Compound	Symmetry	System	Theory	Remark	Result
hydroxyl-covered anatase TiO2(001) with a terminal OH density of 4.7 × 10¹⁴ cm⁻²	-	surface O atom (bonded to 2 H and Ti; donating 2 H bonds to Cl; 0.4 Å above the adsorbate-free surface's top heavy atom) beside intact adsorbed TiCl4, 0.78 nm⁻² coverage	HSE06 ΔSCF on r2SCAN+rVV10 geometries	its lab check passed, but had no case like this; the real surface's full reconstruction is left out; a bond of the surface opens	O 1s core-level binding energy (CLBE, from the surface's pre-adsorption vacuum level, aligned to one measured peak) 539.96 eV; O 1s core-level shift with respect to the substrate line 4.20 eV
dissociation of adsorbed HCOOH to adsorbed CHOH and O on Ir(211) with 1.6 preadsorbed acetylacetonate ligands per nm²	-	1.82 nm² cell, acac: acetylacetonate	r2SCAN+rVV10//rev-vdW-DF2	not checked against measurements; the layer rearranges into a lower form than its reference; the layer has a lower arrangement that the search missed; the search may have missed a lower arrangement of the layer	ΔE of reaction with adsorbates at infinite separation -0.71 eV
elementary step SiH4(ads) + F(ads) → SiH3(ads) + HF(ads) on tetragonal WSi2(112) (Si termination) precovered with 16.9 F nm⁻²	-	slab area 1.24 × 10⁻¹⁴ cm² per cell	harmonic transition-state theory on optB88-vdW//rev-vdW-DF2	the same calculation in rev-vdW-DF2 missed its lab check on clean surfaces' barriers; the surface itself rearranges; the layer rearranges into a higher form than its reference, and a lower one may exist; the layer has a lower arrangement that the search missed; may include a further rebuilding of the surface	log10 of the reverse reaction rate per site in s⁻¹ at unit coverages and 300 °C -1.4
2.0 HBr nm⁻² on initially bare Si(111) with the (2×2) adatom–rest-atom reconstruction	-	periodic surface cell, 1.53 nm² in area	r2SCAN+rVV10	a rebuilt layer, which a real surface needn't reach; from a provisional projection	initial mean ICOHP of intact Si–Si backbonds, surface Si later bonded to 1 added Br -4.07 eV; back-bond strength as mean ICOHP after modification, intact Si–Si bonds of surface Si bonded to 1 added Br -3.95 eV
Si2Zr	Cmcm	interstitial beryllium (Be_i)	DFT-r2SCAN	not checked against measurements	heat of solution of Be from bulk beryllium 0.90 eV
the gas-phase dissociative ionization e⁻ + Hf(OMe)4(PMe3) → Hf(OMe)3(PMe3)⁺ + OCH3 + 2 e⁻	-	-	ωB97M-V//ωB97X-D3(BJ)	not checked against measurements	thermochemical threshold at 0 K 8.91 eV
gaseous TaCl4(OCH2CF3)	-	name: tetrachloro(2,2,2-trifluoroethoxo)tantalum	binary-encounter-Bethe (BEB) theory on G0W0 levels//ωB97X-D3(BJ)	not checked against measurements	total electron ionization (EI) cross-section maximum 25.9 Å²; E(σ_max) for electron-impact ionization 82 eV
AlRh	Pm-3m	antimony replacing aluminum (SbAl), chemical-potential range limited by precipitation of the pure elements or by vacancies forming spontaneously, without other compounds as competing phases	optB86b-vdW on r2SCAN geometries	not checked against measurements	solution energy of Sb under Rh-rich conditions, relative to bulk Sb 1.23 eV; solution energy of Sb under Al-rich conditions, relative to bulk Sb 2.97 eV
(111)-oriented CoSi2 with a bare surface ending in the atomic planes Si, Co, Si	-	C atom (in C8H24N4Ta; bonded to 3 H and N; one of 8 alike) of reacted Ta(NMe2)5 (split into C8H24N4Ta (on Co and Si) and C2H6N (on Si)), 0.91 nm⁻² coverage	PBEsol ΔSCF on r2SCAN+rVV10 geometries	not checked against measurements; other products may be lower	C 1s XPS chemical shift vs. C bonded to 3 H and N in gas-phase Ta[N(CH3)2]5 (adsorbate-free surface work function added) -0.11 eV
polar orthorhombic (Pca21) HfO2 with Gd on 6.25% of the cation sites and compensating vacancies on 1.56% of the O sites	-	(111) film at +2% biaxial strain, one quasi-random Hf30Gd2O63 cell, uniform polarization reversal with the polar and spacer layers swapping roles	DFT-PBEsol	not checked against measurements; another path to the same state is lower	switching barrier Eb 68.5 meV per formula unit
single cobalt adatom on Cu(100) whose surface layer is a quarter Cr	-	-	r2SCAN+rVV10	not checked against measurements; the added element's arrangement is assumed	adatom migration barrier for hopping in the most favorable direction 0.686 eV; energy barrier for the exchange mechanism with a surface atom 0.902 eV
step ZrCl4* + AlH3* → AlH3Cl* + ZrCl3* on ZrAl3(110) (D0_23 structure, Al-terminated)	-	-	rev-vdW-DF2	this method puts whole depositions too far uphill	ΔE of reaction with adsorbates at infinite separation 0.81 eV
3C-SiC	F-43m	V on C's site, charge +1, 2 unpaired electrons, V relaxed off the site, like an interstitial beside a vacancy	r2SCAN + T-matrix	not checked against measurements; the defect's scattering is probably a little low; a charged defect's resonance can depend on the cell's size; leaves out scattering by the defect's spin or reorientation	lowest resonant phonon-scattering frequency, sharp or broad, from the scattering phase shifts 3.8 THz
TiSi2O6 glass	-	reaction Si-O + H2O → Si-OH + H-O of one molecule with one Si-O bond, one typical scissile bond of 1.61 Å, first coordination shell of the attacked Si: 4 O, of the leaving O: 1 Si and 1 Ti subtending 139°	transition-state theory on r2SCAN+rVV10	not checked against measurements; a learned potential made the glass; other bonds change too; the search is unsure in glasses with a metal; the attacked bond doesn't fully break; a higher saddle may lie on the way; counted from a lower form of the glass; no tunnelling or back reaction	common logarithm of the rate per bond in s⁻¹ at sorption equilibrium with 1 bar of gas at 400 °C -2.0; common logarithm of the rate per bond in s⁻¹ at sorption equilibrium with 1 bar of gas at 900 °C 1.0
MgO	-	palladium interstitial migration, path: the lowest for long-range travel, charge +2	DFT-r2SCAN	a doubtful electronic state; not checked against measurements	migration barrier at a hydrostatic volumetric strain of -1.5% 0.879 eV; migration barrier at a hydrostatic volumetric strain of +1.5% 0.921 eV; diffusion barrier with -2% equibiaxial strain applied in the (001) plane (most favourable orientation) 0.958 eV; minimum hopping barrier among orientations at ε = -1% under uniaxial stress σ ∥ [110] 0.995 eV
a-InGaZnO4 (low density, 5.24 g/cc)	-	O atom (bonded to 2 In and 1 Ga; 1.76 Å from the defect) at interstitial H (charge +1; as a hydroxyl; nearest metals Zn at 2.4 Å, Zn at 2.4 Å, Zn at 2.7 Å, In at 2.8 Å and Ga at 2.9 Å)	DFT-r2SCAN	such values missed their lab check; a learned potential made the glass; includes a lasting rearrangement of the glass	¹⁷O quadrupolar coupling constant C_Q -3.34 MHz; electric-field-gradient (EFG) asymmetry η 0.75
Ti substituting for Si at the coincidence interface of tetragonal MoSi2(110) with Ti-terminated TiN(111)	-	one solute atom per 0.71 nm², matched at 4:9 surface cells, rotated by 0.1°, TiN strained by 0.9% and 0.6%	RPBE	the same calculation in r2SCAN missed its lab check; an idealized interface, with no sites tried inside the TiN; the conductor would break within itself first	solute-induced change in the work of separation per solute atom in the Rice-Wang model, solute on the MoSi2 side after fracture (negative = embrittling) -0.83 eV
alpha-quartz O2Si	P3221	carbon replacing silicon paired with sulfur replacing oxygen (CSi–SO), charge -1, spin 1/2, about C1 symmetry, nucleus: C with 3 O at 1.33 to 1.36 Å, part of the defect and with the most spin	DFT-HSE06	a lower, rearranged state exists	¹³C isotropic hyperfine parameter a_iso 457 MHz; axial component b of the carbon-13 hyperfine tensor (A∥ = a + 2b) 69.3 MHz; net spin within the atom's Voronoi cell 0.654 electrons; local s-channel spin population (PAW-sphere projection) 0.070 electrons; l = 1 component of the spin population in the atom's PAW sphere 0.338 electrons
H3PO4 attack on the Si-O bond of the cluster Si(OH)3-OCH3 representing deposited SiO2, aqueous phase	-	3 added explicit waters, c(etchant) = 1 mol/L, along the associative path	ωB97M-V/SMD//B3LYP-D4	this method missed its lab check	gas-phase electronic contribution to ΔG‡ at 25 °C -74.3 kJ/mol; solvation part of ΔG_act (continuum model, T = 25 °C) 72.5 kJ/mol; ZPE contribution to ΔG‡ at 25 °C 7.8 kJ/mol; ΔH_therm contribution to ΔG‡(25 °C) -6.0 kJ/mol; -TΔS term in the Gibbs free energy barrier at 25 °C 66.7 kJ/mol
beta-Ga2O3	-	selenium replacing oxygen (SeO), charge +1, spin 1/2, on the O site with 3 Ga at a mean 1.91 Å, about C1 symmetry, nucleus: Se with 3 Ga at 2.32 to 2.51 Å and 1 O at 2.56 Å, part of the defect and with the most spin	r2SCAN on HSE06 geometries	this charge is never the stable one	net spin within the atom's Voronoi cell 0.522 electrons
cubic Y2O3	Ia-3	Cu on Y's site, charge +1, spin 1/2, on the Y site with 6 O at a mean 2.28 Å, about C1 symmetry, nucleus: O with 3 Y at 2.27 to 2.37 Å, with the most spin	r2SCAN on HSE06 geometries	-	oxygen-17 quadrupole coupling constant (QCC) -13.1 MHz; net spin within the atom's Voronoi cell 0.752 electrons
[Mn(C3H2O4)(H2O)4]⁺ cation in water	-	octahedral, quintet, ligand bound by 2 carboxyl O; ligand, in any protonation state: malonate	B3LYP-D4/C-PCM with 12 explicit outer waters	a structure keeps a stray imaginary mode	mean Mn–O_carboxyl distance 1.905 Å; mean bond length ⟨Mn–Ow⟩ 2.108 Å; count of donated hydrogen bonds to outer-sphere water 8; hydrogen-bond number NHB (donor: outer waters, acceptor: solute) 4
gas-phase addition Mo((CH3)3CN)2(N(CH3)2)2 + BH3 → MoH(BH2NC(CH3)3)((CH3)3CN)(N(CH3)2)2	-	-	r2SCAN-D4//ωB97X-D3(BJ)	not checked against measurements	singlet TS enthalpy at 298 K with respect to the isolated reactants (step 2 of 2) -88.1 kJ/mol
gaseous SePh2	-	name: diphenylselenium	binary-encounter-Bethe (BEB) theory on G0W0 levels//ωB97X-D3(BJ)	not checked against measurements	electron-impact TICS at 8 eV 0.0578 Å²; electron-impact TICS at 10 eV 0.967 Å²; electron-impact TICS at 12 eV 2.92 Å²; electron-impact TICS at 15 eV 6.80 Å²; electron-impact TICS at 20 eV 13.8 Å²; electron-impact TICS at 30 eV 23.9 Å²